compound, symmetry, system, functional, result
Ge₈S₃SeTe₄, "P1, triclinic", "neutral F interstitial defect (Fᵢ), 32-atom cell, from the pure elements", DFT-PBEsol, energy of formation -2.26 eV
LiCuHPS₄, "P1, triclinic", -, DFT-PBEsol, one-third of the trace of the high-frequency dielectric tensor 6.418; long-wavelength index of refraction (isotropic average) 2.533